Pt₃Ge₂Te [Pnma] by r2SCAN+rVV10 => ρ 12.63 g/cm³, ΔE vs. competing phases 129 meV per atom, E_coh 5.13 eV per atom
ordered Mg₀.₅Cd₀.₅Ag₃ [Fm3̄m] by r2SCAN meta-GGA => ρ 9.19 g/cm³, ΔE vs. competing phases 9 meV per atom, E_coh 2.58 eV per atom, total density of states (TDOS) at EF 0.22 per eV per atom
CoZn2Sn [P42/mnm] by r2SCAN meta-GGA => ρ 7.54 g/cm³, ΔE vs. competing phases 136 meV per atom, E_coh 2.62 eV per atom, total density of states (TDOS) at EF 0.19 per eV per atom
TcReB₄ [Pmmn] by r2SCAN meta-GGA => ρ 10.04 g/cm³, ΔE vs. competing phases -3 meV per atom, E_coh 6.90 eV per atom, total density of states (TDOS) at EF 0.21 per eV per atom
YMoB₂O₆ [R3̄] by r2SCAN meta-GGA => ρ 4.59 g/cm³, E_coh 6.67 eV per atom
PbGeTeSe [R3m] by r2SCAN+rVV10 => ρ 7.14 g/cm³, ΔE vs. competing phases 44 meV per atom, E_coh 3.40 eV per atom
molybdenum difluoride dioxide [R3c] by r2SCAN meta-GGA => ρ 3.57 g/cm³, ΔE vs. competing phases 24 meV per atom, E_coh 5.01 eV per atom [experiment: MoO2F2 (phase not stated): density = 3.494 g/cm³ (298 K)]
osmium disilicide [P4/mmm] by r2SCAN+rVV10 => ρ 9.39 g/cm³, E_coh 6.28 eV per atom, total density of states (TDOS) at EF 0.184 per eV per atom [experiment: OsSi2 (orthorhombic, Cmce): density = 9.66 g/cm³]
Be₁₂BC₅ [P3̄m1] by DFT (PBEsol) => ρ 2.41 g/cm³, ΔE vs. competing phases 30 meV per atom, total density of states (TDOS) at EF 0.06 per eV per atom
Zn₃Be₄B₁₂ [Pm3̄n] by r2SCAN meta-GGA => ρ 3.37 g/cm³, ΔE vs. competing phases 376 meV per atom, E_coh 4.65 eV per atom, total density of states (TDOS) at EF 0.19 per eV per atom
KBiP2S6 [P21] by r2SCAN meta-GGA => ρ 3.33 g/cm³, ΔE vs. competing phases -17 meV per atom, E_coh 3.39 eV per atom
Hf₂BiLaO₇ [P4₃] by r2SCAN meta-GGA => ρ 8.61 g/cm³, ΔE vs. competing phases 8 meV per atom, E_coh 6.78 eV per atom
Bi₂Cd [Pnnm] by r2SCAN+rVV10 => ρ 9.63 g/cm³, ΔE vs. competing phases 77 meV per atom, E_coh 2.06 eV per atom, total density of states (TDOS) at EF 0.47 per eV per atom
VLa₂LiO₆ [P2₁/c] by r2SCAN meta-GGA => ρ 6.13 g/cm³, E_coh 6.30 eV per atom
TiMgTeO₆ [P312] by r2SCAN+U => ρ 5.30 g/cm³, ΔE vs. competing phases 91 meV per atom
Sc₃Ge₂SbTe₈ [C2/m] by r2SCAN meta-GGA => ρ 5.58 g/cm³, ΔE vs. competing phases 79 meV per atom, E_coh 3.63 eV per atom